Calculated properties

At the DFT (PBEsol) level, SnSe2 in I-42d (on the lattice of GeSe2) (remark: doubtful) shows a static dielectric constant of 16.5. In the lab, unstrained SnSe2 (P-3m1) shows a static permittivity of 23.2 (in the basal plane, infrared reflectivity). At the GAM level, ordered BeS₀.₅Te₀.₅ in I4̄2d (+3.6% biaxial (001) strain at constant perpendicular cell length) shows a static dielectric constant of 9.3. At the r2SCAN meta-GGA level, As1 Mg2 N3 in Cmc2₁ shows a static dielectric constant of 8.6. At the DFT (PBEsol) level, Ag1 Cl6 Li1 Pb2 in R3 shows a static dielectric constant of 15.8. At the DFT (PBEsol) level, As2 Ba1 Ge1 O8 in C2/m (-3% biaxial (001) strain at constant perpendicular cell length) shows a static dielectric constant of 10.3. At the r²SCAN+D3(BJ)-ATM level, scheelite hafnium germanate shows a static dielectric constant of 16.1. According to DFT (PBEsol), Ge3 Hf3 N8 in R3̄m (biaxially strained by -3% in the (112̄0) plane) has a static dielectric constant of 25.2. At the DFT (PBEsol) level, tetragonal potassium azide in I4/mcm (uniaxial [100] strain of -2%) shows a static dielectric constant of 5.7. In the lab, unstrained KN3 (I4/mcm) shows a static permittivity of 6.9.